DFT results

According to a model fitted to full electron-phonon transport (PBEsol, on bands fitted to HSE06's), rhombohedral AlSi<sub>2</sub>P [R3m] (carriers: electrons) (remark: not converged) has a best power factor with electrons, as a mean over directions, by a model fitted to full matrix elements of 65 μW/(cm K²). At the DFT-r2SCAN level, triclinic Ba<sub>3</sub>Al<sub>6</sub>Ge<sub>2</sub>O<sub>16</sub> [P1] shows a calculated band gap of 4.46 eV. At the DFT-HSE06 level, triclinic Ni<sub>5</sub>Al<sub>6</sub>O<sub>14</sub> [P-1] shows a calculated least direct gap of 4.75 eV. According to DFT-r2SCAN, a (110) slab of orthorhombic MnCuAs [Pnma] has a work function of 4.54 eV.